Simulation summary

Task: estimate the r2SCAN+rVV10 result for a surface Mo atom (bonded to O and 10 Mo, and to N of the adsorbate; 0.9 Å below the adsorbate-free surface's top heavy atom) beside intact adsorbed Hf(NEtMe)4 on 0.5 ML O(3-fold hollow)/Mo(110)-(2×1) (surface coverage 0.55 nm⁻²) (remark: at best metastable, as a reacted form is lower).
Answer: Mo–O bond length 2.07 Å, min. Mo-Mo bond distance 2.58 Å, longest Mo–Mo bond 3.36 Å and Mo–N bond length to the adsorbate 2.44 Å